First-principles data

Ga₅Al₃N₈ (No. 119)
functional: GGA-PBEsol
alloy formation enthalpy from the F4̄3m parent compounds GaN and AlN: 2.752 meV atom⁻¹

CuAu-ordered GaAlN₂ (No. 115)
functional: GGA-PBE
alloy formation enthalpy from the F4̄3m parent compounds GaN and AlN: 2.258 meV atom⁻¹